Relaxed structures from a DFT study of interstitial O near the interface of SiO2 on the polar faces of 4H-SiC

They can include metastable forms and reference structures, such as a clean host or a free molecule. Learned potentials proposed many of the starting structures, and made any amorphous part.

A periodic cell (C91H8O64Si120), relaxed in r2SCAN:
283
Lattice="11.0972 0 0 -0.4268 11.089 0 -0.8096 0.6209 25.9901" pbc="T T T"
C 4.055 4.643 0.492
C 4.924 1.644 0.647
C 3.167 7.633 0.617
C 7.958 1.047 0.728
C 0.969 5.308 0.72
C 6.155 6.87 0.689
C 8.275 9.031 0.699
C 10.848 0.117 0.759
C 1.882 2.39 0.752
C 10.01 3.058 0.779
C 7.03 3.897 0.766
C 9.181 6.073 0.806
C 0.181 8.296 0.794
C 5.299 9.824 0.777
C 2.314 10.567 0.751
Si 3.62 2.908 1.229
Si 2.751 5.861 1.161
Si 6.593 2.183 1.339
Si 5.735 5.137 1.282
Si 7.851 7.326 1.345
Si 4.875 8.093 1.323
Si 1.893 8.826 1.335
Si 7.031 10.328 1.262
Si 1.456 0.669 1.372
Si 0.602 3.586 1.376
Si 8.735 4.325 1.381
Si -0.227 6.593 1.426
Si 9.982 9.505 1.372
Si 4.029 11.05 1.357
Si 9.63 1.371 1.488
C 2.751 5.853 3.116
C 6.595 2.161 3.226
C 3.619 2.909 3.156
C 5.729 5.121 3.184
C 7.876 7.327 3.227
C 4.879 8.081 3.208
C 1.906 8.814 3.223
C 7.035 10.321 3.183
C 4.035 11.045 3.235
C 1.469 0.678 3.252
C 9.603 1.397 3.322
C 0.619 3.619 3.254
C 8.736 4.366 3.253
C -0.22 6.581 3.28
C 10.002 9.529 3.252
Si 3.186 1.189 3.849
Si 5.311 3.397 3.833
Si 2.341 4.137 3.813
Si 7.439 5.603 3.846
Si 4.45 6.35 3.814
Si 1.498 7.082 3.843
Si 6.593 8.58 3.828
Si 6.173 0.439 3.852
Si 0.211 1.905 3.913
Si 8.3 2.642 3.881
Si 10.446 4.854 3.884
Si 9.583 7.813 3.881
Si 3.608 9.316 3.857
Si 0.621 10.036 3.873
Si 8.728 10.76 3.891
C 6.175 0.43 5.746
C 5.318 3.393 5.734
C 2.346 4.139 5.725
C 7.446 5.607 5.738
C 4.458 6.354 5.72
C 1.498 7.085 5.74
C 6.595 8.577 5.729
C 3.189 1.186 5.752
C 0.205 1.909 5.787
C 8.303 2.644 5.761
C 10.447 4.862 5.763
C 9.59 7.819 5.764
C 3.612 9.315 5.752
C 0.627 10.041 5.768
C 8.73 10.767 5.772
Si 1.487 0.681 6.397
Si 9.585 1.408 6.381
Si 6.593 2.152 6.369
Si 3.617 2.907 6.377
Si 0.644 3.641 6.376
Si 8.733 4.373 6.367
Si 5.734 5.123 6.354
Si 2.767 5.857 6.376
Si -0.211 6.591 6.367
Si 7.87 7.34 6.357
Si 4.889 8.078 6.364
Si 1.913 8.81 6.383
Si 10.017 9.544 6.394
Si 7.021 10.29 6.388
Si 4.042 11.039 6.382
C 8.74 4.374 8.245
C 5.735 5.128 8.238
C -0.203 6.598 8.245
C 7.871 7.348 8.234
C 1.487 0.686 8.287
C 9.586 1.407 8.254
C 6.593 2.146 8.25
C 3.62 2.906 8.275
C 0.652 3.644 8.255
C 2.767 5.858 8.275
C 4.894 8.078 8.26
C 1.916 8.812 8.274
C 10.021 9.551 8.279
C 7.024 10.296 8.28
C 4.043 11.038 8.28
Si 7.002 3.878 8.837
Si 9.172 6.131 8.826
Si 7.884 0.935 8.911
Si 4.894 1.677 8.921
Si 1.918 2.417 8.92
Si 10.047 3.122 8.85
Si 4.042 4.628 8.915
Si 1.062 5.362 8.911
Si 6.174 6.846 8.886
Si 3.196 7.581 8.916
Si 0.209 8.317 8.902
Si 8.307 9.062 8.902
Si 5.32 9.799 8.914
Si 2.339 10.538 8.911
Si -0.655 11.282 8.907
C 10.06 3.112 10.713
C 6.996 3.874 10.69
C 9.174 6.138 10.674
C 7.89 0.941 10.823
C 4.897 1.687 10.837
C 1.919 2.426 10.827
C 4.049 4.633 10.824
C 1.062 5.358 10.821
C 6.18 6.847 10.783
C 3.203 7.583 10.825
C 0.208 8.314 10.795
C 8.31 9.063 10.797
C 5.323 9.801 10.817
C 2.339 10.541 10.8
C -0.656 11.292 10.8
Si 8.744 4.375 11.108
Si 1.484 0.692 11.412
Si 6.62 2.188 11.444
Si 5.78 5.115 11.403
Si -0.245 6.579 11.401
Si 7.895 7.317 11.392
Si 1.91 8.813 11.431
Si 10.028 9.56 11.404
Si 7.034 10.297 11.439
Si 4.043 11.043 11.434
Si 9.599 1.442 11.459
Si 3.614 2.924 11.49
Si 0.613 3.636 11.46
Si 2.771 5.86 11.467
Si 4.915 8.071 11.46
C 8.751 4.362 12.833
C 1.492 0.692 13.27
C 5.821 5.11 13.293
C -0.269 6.555 13.295
C 7.915 7.29 13.288
C 1.911 8.812 13.324
C 10.037 9.575 13.276
C 7.036 10.297 13.329
C 4.056 11.063 13.322
C 9.598 1.467 13.444
C 6.64 2.205 13.378
C 3.598 2.945 13.449
C 0.574 3.635 13.416
C 2.786 5.869 13.376
C 4.931 8.07 13.408
Si 7.647 5.459 13.811
Si 6.193 0.461 13.949
Si 3.178 1.181 13.95
Si 8.372 2.901 13.888
Si 10.21 4.815 13.858
Si 1.435 7.077 13.942
Si 9.612 7.829 13.854
Si 3.628 9.336 13.915
Si 0.643 10.059 13.898
Si 8.744 10.79 13.943
Si 0.24 1.882 14.014
Si 5.361 3.43 13.966
Si 2.256 4.198 14.044
Si 4.541 6.316 13.965
Si 6.674 8.544 13.966
C 8.733 4.428 15.158
H 1.178 6.99 15.378
O 9.549 7.954 15.488
O 0.706 10.215 15.543
O 6.052 0.441 15.563
O 2.972 1.084 15.584
O 5.518 3.599 15.604
O 4.731 6.111 15.601
O 6.992 8.566 15.6
O 3.619 9.519 15.591
O 8.74 10.522 15.576
O 0.448 1.646 15.679
O 1.996 4.419 15.672
O 2.9 8.27 15.874
Si 8.489 9.008 16.138
Si 1.577 0.54 16.232
H 8.714 4.465 16.244
Si 5.143 4.856 16.554
Si 6.171 0.676 17.143
H 10.401 1.728 17.103
Si 2.33 4.889 17.186
O 7.435 1.663 17.349
O 3.856 4.431 17.447
O 2.23 6.478 17.482
Si 2.874 7.949 17.493
O 4.862 1.431 17.748
O 6.224 5.24 17.691
O 8.738 8.947 17.709
O 5.93 10.302 17.843
O 1.31 11.426 17.829
O 10.018 1.505 17.965
O 4.402 8.037 17.975
O 1.428 4.176 18.316
O 1.927 8.935 18.332
Si 8.593 2.101 18.387
O 8.679 3.732 18.477
O 8.946 6.458 18.706
Si 5.51 8.978 18.685
Si 8.376 7.965 18.938
O 6.759 8.011 19.025
Si 1.444 10.318 19.031
Si 4.592 2.133 19.187
Si 5.885 4.975 19.293
O 3.032 2.451 19.446
O 5.505 3.416 19.456
Si 8.71 5.028 19.457
Si 1.855 3.502 19.736
O 0.003 10.162 19.725
O 8.166 1.427 19.796
H 4.834 5.851 19.801
O 7.249 5.179 20.145
O 4.863 9.463 20.073
O 2.519 10.653 20.218
O 5.077 1.05 20.274
O 0.528 2.802 20.345
O 9.031 8.595 20.264
O 9.852 4.789 20.57
Si 4.075 10.705 20.715
O 2.359 4.596 20.858
Si 10.04 9.712 20.854
Si 8.618 1.161 21.316
Si -0.538 3.542 21.335
O 9.177 10.966 21.397
O 1.038 6.689 21.739
O 9.443 2.481 21.784
O -0.248 9.018 22.075
O 7.293 0.939 22.229
Si 1.617 5.229 22.164
O 4.486 10.647 22.279
O 0.367 4.221 22.521
Si 0.191 7.631 22.749
Si 5.592 11.515 23.101
O 9.96 6.792 23.193
O 2.523 5.498 23.481
O 5.199 1.567 23.859
O 1.147 7.913 24.032
O 8.823 4.468 24.098
O 4.106 3.707 24.221
O 9.774 2.044 24.326
O 5.069 6 24.297
O 3.933 8.194 24.261
O 6.676 8.252 24.27
O 2.377 10.124 24.327
O 8.701 10.385 24.333
O 6.152 10.656 24.334
O -0.008 11.236 24.328
O 2.602 1.598 24.368
Si 9.587 5.881 24.468
Si 3.668 5.184 24.592
Si 4.054 2.216 24.761
Si 5.317 7.521 24.811
Si 2.437 8.568 24.758
Si 7.315 9.672 24.84
Si 1.49 11.326 24.9
Si 9.629 11.632 24.887
Si 8.796 3.13 25.043
O 7.445 2.146 25.319
O -0.095 5.671 25.279
O 8.55 6.776 25.347
H 0.99 3.023 25.647
H 6.253 4.505 25.661
H -0.649 8.871 25.689
H 4.454 10.457 25.675

A periodic cell (C91H8O64Si120, charge +1, net moment 1 μB), relaxed in r2SCAN:
283
Lattice="11.0972 0 0 -0.4268 11.089 0 -0.8096 0.6209 25.9901" pbc="T T T"
C 4.056 4.639 0.491
C 4.925 1.638 0.639
C 3.167 7.63 0.613
C 7.958 1.046 0.72
C 1.88 2.387 0.748
C 0.965 5.303 0.71
C 6.156 6.868 0.688
C 8.275 9.03 0.696
C 2.314 10.566 0.747
C 10.848 0.114 0.757
C 10.008 3.055 0.775
C 7.027 3.893 0.764
C 9.183 6.068 0.795
C 0.182 8.294 0.791
C 5.298 9.821 0.774
Si 3.62 2.905 1.222
Si 2.751 5.862 1.156
Si 6.588 2.179 1.335
Si 5.732 5.136 1.28
Si 7.848 7.33 1.342
Si 4.872 8.091 1.32
Si 1.894 8.826 1.33
Si 7.027 10.327 1.256
Si 1.455 0.666 1.369
Si 0.598 3.582 1.373
Si 8.731 4.32 1.377
Si -0.228 6.596 1.425
Si 9.979 9.505 1.369
Si 4.027 11.049 1.352
Si 9.629 1.368 1.485
C 2.747 5.849 3.113
C 6.592 2.156 3.223
C 3.616 2.904 3.153
C 8.732 4.363 3.25
C 5.725 5.117 3.182
C 7.874 7.324 3.223
C 4.875 8.078 3.206
C 1.903 8.812 3.221
C 7.032 10.318 3.18
C 4.032 11.042 3.233
C 1.467 0.675 3.251
C 9.599 1.393 3.321
C 0.616 3.615 3.251
C -0.223 6.578 3.276
C 9.999 9.526 3.251
Si 3.181 1.186 3.849
Si 5.305 3.394 3.831
Si 2.337 4.133 3.81
Si 7.434 5.601 3.844
Si 4.445 6.349 3.812
Si 1.495 7.082 3.841
Si 6.587 8.579 3.826
Si 6.166 0.435 3.852
Si 0.207 1.902 3.911
Si 8.295 2.639 3.879
Si 10.441 4.851 3.88
Si 9.578 7.813 3.881
Si 3.603 9.315 3.857
Si 0.617 10.034 3.872
Si 8.722 10.758 3.89
C 6.168 0.425 5.747
C 5.312 3.389 5.732
C 2.342 4.134 5.724
C 7.441 5.605 5.735
C 4.451 6.352 5.718
C 1.492 7.083 5.737
C 6.587 8.574 5.726
C 3.183 1.181 5.753
C 0.2 1.904 5.787
C 8.296 2.64 5.76
C 10.442 4.858 5.759
C 9.583 7.816 5.762
C 3.606 9.313 5.753
C 0.621 10.038 5.768
C 8.722 10.762 5.772
Si 1.483 0.676 6.401
Si 9.579 1.403 6.38
Si 6.586 2.146 6.37
Si 3.612 2.902 6.379
Si 0.639 3.636 6.374
Si 8.728 4.369 6.363
Si 5.729 5.12 6.351
Si 2.761 5.852 6.374
Si -0.216 6.587 6.365
Si 7.863 7.336 6.356
Si 4.883 8.075 6.366
Si 1.907 8.806 6.386
Si 10.01 9.54 6.395
Si 7.013 10.285 6.392
Si 4.036 11.034 6.389
C 8.732 4.372 8.238
C 5.725 5.128 8.233
C -0.214 6.595 8.241
C 7.859 7.348 8.231
C 1.481 0.682 8.292
C 9.577 1.403 8.253
C 6.582 2.141 8.252
C 3.613 2.902 8.278
C 0.643 3.64 8.253
C 2.756 5.856 8.271
C 4.883 8.076 8.262
C 1.906 8.809 8.277
C 10.01 9.549 8.279
C 7.01 10.291 8.285
C 4.034 11.033 8.291
Si 10.039 3.118 8.848
Si 6.995 3.874 8.827
Si 9.16 6.129 8.82
Si 7.875 0.928 8.913
Si 4.884 1.669 8.936
Si 1.911 2.414 8.924
Si 4.035 4.626 8.911
Si 1.052 5.358 8.909
Si 6.163 6.845 8.889
Si 3.187 7.576 8.918
Si 0.198 8.314 8.903
Si 8.298 9.059 8.906
Si 5.307 9.791 8.931
Si 2.332 10.53 8.926
Si -0.661 11.278 8.912
C 10.049 3.109 10.709
C 6.988 3.874 10.673
C 9.154 6.142 10.665
C 7.878 0.936 10.82
C 1.91 2.427 10.827
C 4.039 4.639 10.814
C 1.045 5.355 10.817
C 6.162 6.849 10.785
C 3.187 7.576 10.824
C 0.191 8.31 10.791
C 8.297 9.065 10.801
C 5.304 9.789 10.843
C 2.327 10.528 10.822
C -0.663 11.292 10.803
C 4.885 1.682 10.863
Si 8.731 4.38 11.099
Si 1.477 0.695 11.422
Si 6.618 2.197 11.438
Si 5.773 5.113 11.391
Si -0.27 6.576 11.393
Si 7.875 7.322 11.396
Si 1.892 8.795 11.443
Si 10.017 9.563 11.411
Si 9.585 1.441 11.46
Si 3.601 2.941 11.492
Si 0.598 3.635 11.463
Si 2.753 5.858 11.465
Si 4.886 8.06 11.489
Si 7.016 10.297 11.453
Si 4.026 11.031 11.481
C 8.751 4.372 12.821
C 1.498 0.7 13.277
C 6.68 2.256 13.35
C 5.834 5.084 13.269
C -0.321 6.534 13.285
C 7.889 7.302 13.289
C 1.835 8.733 13.314
C 10.035 9.581 13.282
C 7.013 10.3 13.338
C 9.584 1.466 13.434
C 3.582 3.03 13.434
C 0.559 3.634 13.414
C 2.759 5.873 13.371
C 4.909 7.984 13.429
C 4.102 11.301 13.371
Si 7.644 5.465 13.807
Si 8.379 2.924 13.88
Si 10.192 4.811 13.857
Si 1.35 7.026 13.925
Si 9.586 7.836 13.854
Si 0.654 10.06 13.911
Si 8.734 10.788 13.947
Si 6.269 0.564 13.959
Si 3.147 1.319 13.964
Si 0.22 1.88 14.015
Si 5.37 3.432 13.957
Si 2.231 4.223 14.05
Si 4.554 6.237 13.95
Si 6.635 8.546 13.992
Si 3.441 8.82 14.224
O 3.839 10.349 14.432
C 8.725 4.434 15.152
H 1.165 7.013 15.375
O 9.533 7.954 15.484
O 0.772 10.237 15.546
O 6.18 0.559 15.565
O 2.931 1.226 15.593
O 5.539 3.571 15.59
O 4.741 6.059 15.581
O 6.981 8.573 15.617
O 8.743 10.523 15.576
O 0.395 1.639 15.673
O 1.973 4.433 15.67
O 3.141 8.365 15.738
Si 8.485 9.014 16.149
Si 1.571 0.589 16.236
H 8.706 4.466 16.238
Si 5.155 4.817 16.554
H 10.399 1.714 17.125
Si 6.22 0.732 17.154
Si 2.349 4.929 17.174
Si 2.964 8 17.299
O 7.461 1.734 17.391
O 3.856 4.401 17.424
O 2.313 6.526 17.385
O 4.885 1.451 17.747
O 6.237 5.214 17.68
O 8.768 8.959 17.71
O 5.968 10.332 17.805
O 1.3 11.475 17.826
O 4.456 8.066 17.902
O 10.038 1.5 17.997
O 1.995 8.998 18.122
O 1.443 4.262 18.329
Si 8.629 2.132 18.425
O 8.743 3.759 18.505
Si 5.545 8.998 18.641
O 8.977 6.475 18.72
Si 8.398 7.978 18.941
O 6.783 8.02 18.992
Si 1.479 10.292 18.955
Si 4.586 2.152 19.185
Si 5.893 4.986 19.29
O 3.021 2.472 19.418
O 5.495 3.435 19.474
Si 8.731 5.055 19.482
Si 1.862 3.538 19.728
O 0.051 10.073 19.667
O 8.177 1.455 19.822
H 4.845 5.882 19.769
O 4.91 9.481 20.033
O 7.256 5.197 20.139
O 2.546 10.603 20.157
O 5.057 1.067 20.277
O 0.524 2.848 20.328
O 9.03 8.614 20.274
O 9.844 4.823 20.626
Si 4.091 10.697 20.682
Si 10.081 9.711 20.825
O 2.385 4.599 20.873
Si 8.656 1.162 21.326
Si -0.529 3.562 21.349
O 9.252 10.992 21.363
O 1.052 6.689 21.741
O 9.467 2.487 21.805
O -0.224 9.025 22.063
O 7.331 0.907 22.238
Si 1.633 5.232 22.169
O 4.503 10.629 22.25
O 0.387 4.224 22.538
Si 0.2 7.637 22.739
Si 5.601 11.499 23.08
O 9.965 6.801 23.189
O 2.533 5.507 23.492
O 5.201 1.552 23.837
O 1.146 7.916 24.034
O 8.822 4.47 24.097
O 4.121 3.703 24.221
O 9.775 2.041 24.331
O 5.081 5.994 24.303
O 3.938 8.189 24.26
O 6.687 8.242 24.274
O 2.387 10.124 24.328
O 8.701 10.383 24.33
O 6.143 10.645 24.331
O -0.007 11.231 24.327
O 2.603 1.599 24.364
Si 9.59 5.883 24.453
Si 3.679 5.179 24.588
Si 4.063 2.207 24.742
Si 2.441 8.566 24.748
Si 5.322 7.518 24.806
Si 7.314 9.67 24.831
Si 1.494 11.325 24.891
Si 9.63 11.628 24.881
Si 8.794 3.129 25.036
O 7.44 2.145 25.317
O -0.097 5.678 25.279
O 8.56 6.777 25.348
H 0.988 3.019 25.643
H 6.25 4.5 25.66
H -0.648 8.868 25.685
H 4.454 10.453 25.672

A periodic cell (C91H8O64Si120, charge -1, net moment 1 μB), relaxed in r2SCAN:
283
Lattice="11.0972 0 0 -0.4268 11.089 0 -0.8096 0.6209 25.9901" pbc="T T T"
C 4.065 4.628 0.493
C 4.933 1.627 0.636
C 3.175 7.619 0.616
C 7.965 1.033 0.722
C 1.889 2.374 0.747
C 0.976 5.294 0.717
C 6.162 6.855 0.689
C 8.278 9.018 0.691
C 2.321 10.552 0.748
C 10.855 0.101 0.754
C 10.017 3.043 0.774
C 7.037 3.881 0.764
C 9.187 6.058 0.805
C 0.186 8.28 0.79
C 5.307 9.809 0.771
Si 3.628 2.891 1.226
Si 2.759 5.846 1.161
Si 6.599 2.166 1.335
Si 5.743 5.122 1.284
Si 7.857 7.313 1.343
Si 4.882 8.078 1.323
Si 1.899 8.81 1.333
Si 7.037 10.313 1.261
Si 1.463 0.653 1.37
Si 0.61 3.571 1.373
Si 8.741 4.309 1.38
Si -0.221 6.577 1.425
Si 9.986 9.489 1.369
Si 4.037 11.035 1.352
Si 9.637 1.355 1.484
C 3.625 2.891 3.15
C 2.757 5.836 3.112
C 1.474 0.66 3.248
C 6.6 2.142 3.22
C 0.624 3.601 3.248
C 8.741 4.348 3.249
C 5.734 5.104 3.181
C 7.881 7.311 3.222
C 4.884 8.065 3.204
C 1.91 8.798 3.219
C 10.005 9.512 3.247
C 7.04 10.304 3.179
C 4.04 11.028 3.228
C 9.607 1.379 3.316
C -0.215 6.564 3.275
Si 3.19 1.17 3.849
Si 5.316 3.379 3.832
Si 2.346 4.118 3.812
Si 7.444 5.586 3.845
Si 4.455 6.334 3.814
Si 1.503 7.064 3.842
Si 6.597 8.563 3.829
Si 6.177 0.421 3.852
Si 0.216 1.887 3.911
Si 8.304 2.623 3.879
Si 10.452 4.836 3.881
Si 9.588 7.796 3.88
Si 3.612 9.299 3.857
Si 0.624 10.018 3.873
Si 8.732 10.742 3.89
C 6.177 0.409 5.742
C 3.191 1.165 5.747
C 5.321 3.373 5.729
C 2.35 4.119 5.718
C 7.45 5.589 5.732
C 4.462 6.337 5.714
C 1.502 7.067 5.733
C 6.597 8.559 5.724
C 3.615 9.297 5.747
C 0.207 1.889 5.781
C 8.305 2.623 5.755
C 10.452 4.843 5.755
C 9.593 7.8 5.758
C 0.628 10.022 5.763
C 8.731 10.746 5.768
Si 1.489 0.661 6.398
Si 9.586 1.387 6.382
Si 6.595 2.13 6.371
Si 3.62 2.887 6.378
Si 0.648 3.621 6.373
Si 8.737 4.353 6.362
Si 5.737 5.104 6.352
Si 2.772 5.838 6.375
Si -0.206 6.572 6.364
Si 7.873 7.322 6.357
Si 4.892 8.061 6.369
Si 1.915 8.791 6.385
Si 10.017 9.524 6.397
Si 7.022 10.27 6.393
Si 4.045 11.018 6.387
C 9.584 1.384 8.249
C 6.593 2.122 8.247
C 0.654 3.622 8.245
C 8.743 4.351 8.23
C 5.736 5.108 8.227
C -0.198 6.578 8.233
C 7.874 7.329 8.227
C 1.488 0.665 8.281
C 3.622 2.883 8.269
C 2.771 5.838 8.266
C 4.896 8.06 8.259
C 1.917 8.793 8.268
C 10.019 9.529 8.277
C 7.022 10.273 8.279
C 4.044 11.016 8.277
Si 10.049 3.1 8.845
Si 7.004 3.857 8.827
Si 9.177 6.108 8.815
Si 7.882 0.908 8.92
Si 4.891 1.651 8.931
Si 1.92 2.396 8.92
Si 4.045 4.605 8.913
Si 1.066 5.34 8.904
Si 6.176 6.826 8.885
Si 3.197 7.563 8.92
Si 0.212 8.297 8.905
Si 8.302 9.043 8.911
Si 5.317 9.78 8.933
Si 2.34 10.517 8.918
Si -0.655 11.261 8.908
C 10.062 3.086 10.702
C 7 3.853 10.669
C 9.184 6.11 10.654
C 7.883 0.91 10.826
C 4.89 1.657 10.839
C 1.919 2.404 10.82
C 4.053 4.609 10.814
C 1.068 5.333 10.803
C 6.182 6.825 10.771
C 3.202 7.564 10.814
C 0.211 8.293 10.789
C 8.297 9.042 10.807
C 5.312 9.781 10.832
C 2.333 10.522 10.796
C -0.661 11.268 10.792
Si 8.745 4.351 11.096
Si 1.48 0.669 11.412
Si 6.613 2.17 11.434
Si 5.788 5.093 11.39
Si -0.236 6.554 11.39
Si 7.895 7.29 11.382
Si 10.023 9.534 11.4
Si 9.592 1.415 11.455
Si 3.614 2.9 11.495
Si 0.616 3.616 11.451
Si 2.778 5.843 11.455
Si 4.914 8.048 11.478
Si 1.919 8.801 11.457
Si 7.012 10.268 11.484
Si 4.021 11.011 11.486
C 8.768 4.309 12.819
C 8.08 7.109 13.229
C 1.472 0.679 13.264
C 6.625 2.208 13.328
C 5.832 5.077 13.271
C -0.239 6.513 13.275
C 1.912 8.81 13.323
C 10.021 9.556 13.26
C 9.592 1.436 13.431
C 0.578 3.617 13.4
C 2.799 5.848 13.351
C 4.921 7.996 13.353
C 7.005 10.324 13.377
C 4 11.041 13.359
C 3.587 2.93 13.457
Si 10.217 4.783 13.842
Si 7.652 5.391 13.814
Si 9.667 7.806 13.847
Si 3.161 1.154 13.944
Si 8.359 2.853 13.867
Si 4.566 6.296 13.916
Si 1.463 7.083 13.909
Si 0.637 10.036 13.89
Si 8.727 10.763 13.937
Si 6.127 0.493 13.99
Si 0.23 1.871 13.993
Si 5.358 3.415 13.953
Si 2.257 4.195 14.034
Si 3.673 9.258 14.237
Si 6.241 8.897 14.36
C 8.736 4.369 15.143
O 5.068 9.633 15.217
H 1.239 7.009 15.344
O 9.732 7.939 15.48
O 0.611 10.245 15.536
O 6.125 0.918 15.557
O 2.959 1.011 15.585
O 5.511 3.649 15.587
O 4.753 6.164 15.564
O 7.217 8.37 15.589
O 8.765 10.494 15.569
O 0.44 1.691 15.662
O 2.001 4.452 15.66
O 2.908 8.751 15.68
Si 8.646 8.964 16.121
Si 1.528 0.552 16.219
H 8.711 4.405 16.23
Si 5.158 4.914 16.525
Si 6.202 0.897 17.142
H 10.388 1.812 17.082
Si 2.369 5.068 17.119
O 2.373 6.67 17.244
Si 2.94 8.193 17.179
O 7.417 1.914 17.449
O 3.864 4.529 17.426
O 6.247 5.277 17.667
O 8.896 8.969 17.696
O 6.049 10.492 17.741
O 4.854 1.536 17.799
O 4.454 8.251 17.758
O 1.243 11.489 17.824
O 10.019 1.592 17.951
O 1.975 9.029 18.19
O 1.451 4.471 18.315
Si 8.633 2.22 18.444
Si 5.551 9.151 18.514
O 8.77 3.838 18.605
O 8.953 6.551 18.779
Si 8.389 8.068 18.929
O 6.776 8.156 18.897
Si 1.453 10.337 18.972
Si 4.525 2.263 19.207
Si 5.847 5.093 19.263
O 2.946 2.57 19.368
O 5.41 3.56 19.51
Si 8.687 5.148 19.55
Si 1.827 3.677 19.682
H 4.818 6.032 19.702
O 0.033 10.124 19.711
O 8.219 1.479 19.826
O 4.905 9.642 19.906
O 7.191 5.291 20.154
O 2.517 10.684 20.174
O 4.968 1.211 20.348
O 0.46 3.018 20.257
O 8.962 8.718 20.288
O 9.764 4.945 20.738
Si 4.076 10.789 20.653
O 2.39 4.667 20.874
Si 10.058 9.76 20.855
Si 8.67 1.217 21.341
Si -0.558 3.66 21.356
O 9.272 11.056 21.426
O 9.47 2.552 21.808
O 1.05 6.728 21.757
O -0.264 9.035 22.082
O 7.336 0.961 22.239
Si 1.643 5.275 22.18
O 4.539 10.637 22.206
O 0.4 4.262 22.543
Si 0.182 7.656 22.759
Si 5.611 11.511 23.066
O 9.96 6.805 23.204
O 2.546 5.535 23.5
O 5.194 1.545 23.833
O 1.133 7.934 24.047
O 8.839 4.456 24.094
O 4.099 3.695 24.209
O 9.782 2.025 24.325
O 5.091 5.981 24.304
O 3.937 8.169 24.259
O 6.681 8.239 24.269
O 2.404 10.118 24.329
O 8.707 10.37 24.329
O 6.156 10.643 24.305
O 0.001 11.214 24.327
O 2.603 1.586 24.363
Si 9.595 5.874 24.466
Si 3.684 5.175 24.599
Si 4.061 2.201 24.745
Si 5.325 7.506 24.812
Si 2.445 8.56 24.759
Si 7.315 9.664 24.83
Si 1.5 11.311 24.898
Si 9.638 11.614 24.884
Si 8.805 3.116 25.039
O 7.449 2.136 25.311
O -0.087 5.663 25.276
O 8.549 6.756 25.347
H 0.998 3.006 25.642
H 6.26 4.491 25.66
H -0.642 8.855 25.685
H 4.465 10.442 25.669
